formula; symmetry; functional; result
HfW₂TiSi₄; Pmm2, No. 25; DFT-LDA; "lattice constant a 2.969 Å; lattice constant b 7.915 Å; lattice constant c 5.115 Å; density 9.759 g/cm³; mean distance to the nearest neighbour 2.568 Å; shortest distance from Hf to its first shell of neighbours 2.697 Å"
GaAuAsCl; I2₁2₁2₁, No. 24; HSE; calculated band gap 1.1 eV